Calculated properties

PBEsol predicts that a two-dimensional crystal of indium selenide InSe has an electron affinity of 4.61 eV. r2SCAN gives a two-dimensional crystal of indium gallium selenide InGaSe2 (remark: doubtful) an electron affinity of 4.10 eV. MS2 gives a sheet of BiSBr an electron affinity of 5.01 eV. PBE predicts that a two-dimensional crystal of Ga2 S1 Se1 (+2% biaxial strain in its plane) has an electron affinity of 4.27 eV. WC predicts that a two-dimensional crystal of Ge1 S2 (+1.5% uniaxial strain in its plane, at right angles to a shortest lattice vector) has an electron affinity of 4.30 eV. PW91 predicts that a two-dimensional crystal of B1 P1 has an electron affinity of 4.25 eV. LAK gives a sheet of BiSbI6 an electron affinity of 3.61 eV. PW91 gives a two-dimensional crystal of B1 N1 (+2.4% biaxial strain in its plane) an electron affinity of 1.46 eV. LDA predicts that a sheet of GeSb2Se2Te2 (-1.5% uniaxial strain along a shortest lattice vector) (remark: doubtful) has an electron affinity of 5.73 eV. LDA+U gives a sheet of NiClI (-0.5% biaxial strain in its plane) (remark: doubtful) an electron affinity of 5.49 eV. r2SCAN gives a two-dimensional crystal of magnesium cadmium chloride MgCdCl4 (+4% uniaxial strain in its plane, at right angles to a shortest lattice vector, other dimensions held) an electron affinity of 3.34 eV. PBEsol predicts that a two-dimensional crystal of indium sulfide InS has an electron affinity of 4.52 eV.